First-principles data

Formula	Symmetry	Functional	Volume-normalized absorption cross section of a small nanosphere in water (400–700 nm) [μm²/μm³]	Volume-normalized absorption cross section of a small nanosphere in water (700–1350 nm) [μm²/μm³]
LaMgPt2Ga2	P-3m1	r²SCAN	22	5.5
TbNi2B2C	I4/mmm	r²SCAN	17	7.3
BaSr2Ag3	P4/mmm	r²SCAN	25	16
V3AuN	Pm-3m	r²SCAN	13	4.4
EuAmZrTiO6	F-43m	r2SCAN+U	4.1	8.6
Ca2Zn4In3Ga	P-4m2	r²SCAN	14	6.2
HfNbB4	P6/mmm	r²SCAN	18	4.8
Y5NiRu4	P4/mmm	r²SCAN	20	6.9